Computed values

HSE06 run on hexagonal boron nitride, defect pair of O replacing N and Al replacing B, at the measured lattice, charge 0, spin 1/2, about Cs symmetry, nucleus: B with 3 N at 1.47 to 1.51 Å, with the most spin (remark: in a test radical the isotropic part was over 25% off the all-electron value) finished: principal ¹¹B hyperfine value (smallest in size) = 6.75 MHz, principal ¹¹B hyperfine value (middle in size) = 7.05 MHz, principal ¹¹B hyperfine value (largest in size) = 60.1 MHz, core-polarization part of the isotropic ¹¹B hyperfine coupling = -21.0 MHz